With M06-SX, we obtain for Ga₄N₂AsSb in Pmm2 a density of states within about 0.2 eV of the Fermi energy of 0.107 states/eV per atom.

With LDA, we obtain for CdAu₂GeTe₄ in I4̄2m a density of states within about 0.2 eV of the Fermi energy of 0.146 states/eV per atom.

With HSE, we obtain for CuPtRh₆ in C2/m a density of states within about 0.2 eV of the Fermi energy of 0.805 states/eV per atom.

Calculations on PbAu₃La₄ in Pmm2 with mBEEF yield a density of states within about 0.2 eV of the Fermi energy of 0.889 states/eV per atom.

With GGA-PBEsol, we obtain for HfRuIn5 in P4/mmm a density of states within about 0.2 eV of the Fermi energy of 0.437 states/eV per atom, an arithmetic mean of the Voigt and Reuss shear moduli of 37.12 GPa, an E_Hill of 98.94 GPa, an elastic stiffness coefficient c11 of 151.6 GPa, an elastic stiffness coefficient c12 of 57.33 GPa and an elastic stiffness coefficient c13 of 81.48 GPa.

With vdW-DF2, we obtain for Nb₂LaSi₂C in P4/mmm a density of states within about 0.2 eV of the Fermi energy of 0.616 states/eV per atom.

Calculations on tetrataenite (FeNi) with LDA yield a density of states within about 0.2 eV of the Fermi energy of 0.693 states/eV per atom, a Fermi-surface average of v_F of 4.227 10⁵ m/s, a spin polarization around the Fermi energy of -11.42 % and a max. atomic spin moment m_s of 2.414 Bohr magnetons. When Fe0.5Ni0.5 (alloy, Fm-3m) is measured, the ordered moment is 2.6 μB (for Fe, neutron diffraction and magnetometry).

With WC, we obtain for GaAu₂Mg in P6₃/mmc (+1% (112̄0) biaxial strain) a density of states within about 0.2 eV of the Fermi energy of 0.218 states/eV per atom, a ΔE vs. the undeformed cell of 1.592 meV atom⁻¹ and a half-trace of the in-plane stress tensor (compression negative) of 1.493 GPa.

Calculations on Zn₃Ga₂NiLu₃ in P6̄2m with GGA-PBEsol yield a density of states within about 0.2 eV of the Fermi energy of 0.628 states/eV per atom.

With AM05, we obtain for CdIrLi2 in I4/mmm (remark: doubtful) a density of states within about 0.2 eV of the Fermi energy of 0.389 states/eV per atom and a Fermi-surface average of v_F of 5.608 10⁵ m/s.

With LDA, we obtain for HfTi2Se6 in C2/m a density of states within about 0.2 eV of the Fermi energy of 0.202 states/eV per atom.

Calculations on Al₂W₅Ti in P4̄m2 with AM05 yield a density of states within about 0.2 eV of the Fermi energy of 0.454 states/eV per atom.

With BLYP, we obtain for gray As in R3̄m (uniaxial [112̄0] strain of +4.5%, laterally clamped) (remark: doubtful: the k-mesh, or the interpolation on it, may be too coarse) a density of states within about 0.2 eV of the Fermi energy of 0.095 states/eV per atom.

With LDA (VWN), we obtain for Ni₂Lu in Fd3̄m (in the ScNi₂ lattice) a density of states within about 0.2 eV of the Fermi energy of 0.552 states/eV per atom and a max. atomic spin moment m_s of 0.000 Bohr magnetons.

Calculations on Cu₃Sr₂O₅ in Immm with r²SCAN-L yield a density of states within about 0.2 eV of the Fermi energy of 0.442 states/eV per atom.

Calculations on SnCu₈Ge in P422 with HSE yield a density of states within about 0.2 eV of the Fermi energy of 0.169 states/eV per atom.

Calculations on MnTi₆Sb₂ in P6̄2m with GGA-PBEsol yield a density of states within about 0.2 eV of the Fermi energy of 1.154 states/eV per atom.

With HSE, we obtain for Cu₄AgIr₃ in Cm a density of states within about 0.2 eV of the Fermi energy of 0.733 states/eV per atom.

With WC, we obtain for AlPt₄Ti₅ in P4/mmm a density of states within about 0.2 eV of the Fermi energy of 1.144 states/eV per atom.

With r²SCAN, we obtain for Co₄Sc₅Ge in P4/mmm a density of states within about 0.2 eV of the Fermi energy of 0.311 states/eV per atom, a spin polarization around the Fermi energy of 21.40 %, an arithmetic mean of the Voigt and Reuss shear moduli of 59.75 GPa, an E_Hill of 148.8 GPa, an elastic stiffness coefficient c11 of 177.7 GPa and an elastic stiffness coefficient c12 of 51.70 GPa.

With GGA-PBEsol, we obtain for InVHf₂ in P4/mmm (+1% (001) biaxial strain) a density of states within about 0.2 eV of the Fermi energy of 1.101 states/eV per atom, a Fermi-surface average of v_F of 2.688 10⁵ m/s, a ΔE vs. the undeformed cell of 1.236 meV atom⁻¹ and a half-trace of the in-plane stress tensor (compression negative) of 1.131 GPa.

Calculations on Ba3Al2In4 in C2/m with SG4 yield a density of states within about 0.2 eV of the Fermi energy of 0.514 states/eV per atom.

With MS0, we obtain for MoZr₇ in P4/mmm a density of states within about 0.2 eV of the Fermi energy of 1.491 states/eV per atom.

With MS1, we obtain for Si2C3 in Imma (remark: doubtful: the k-mesh, or the interpolation on it, may be too coarse) a density of states within about 0.2 eV of the Fermi energy of 0.189 states/eV per atom.